Computed values

[r²SCAN on HSE06 geometries] monoclinic HfO2 [P21/c], Sc on Hf's site next to Y on Hf's site, charge -1, spin 1/2, about C1 symmetry (remark: this charge is never the stable one): net spin magnetization summed over all Hf sites = -0.04 electrons, net spin magnetization summed over all O sites = 1.05 electrons, net spin magnetization summed over all Sc sites = -0.01 electrons, net spin magnetization summed over all Y sites = 0.00 electrons
[DD-PBE0 on HSE06 geometries] HfZrO4 (hafnium zirconium oxide) [Pc, No. 7], complex of Si incorporated on the Hf sublattice and Sr incorporated on the Hf sublattice, polar orthorhombic phase, Hf and Zr in alternate (001) planes, charge -1, spin 1/2, about C1 symmetry (remark: this charge is never the stable one): net spin magnetization summed over all Hf sites = -0.01 electrons, net spin magnetization summed over all O sites = 1.01 electrons, net spin magnetization summed over all Si sites = 0.00 electrons, net spin magnetization summed over all Sr sites = 0.01 electrons, net spin magnetization summed over all Zr sites = -0.01 electrons
[DD-PBE0 on HSE06 geometries] hafnon (HfSiO4), complex of P incorporated on the Si sublattice and Si on the Hf site, charge 0, spin 1/2, about C1 symmetry: net spin magnetization summed over all Hf sites = 0.01 electrons, net spin magnetization summed over all O sites = 0.36 electrons, net spin magnetization summed over all P sites = 0.00 electrons, net spin magnetization summed over all Si sites = 0.63 electrons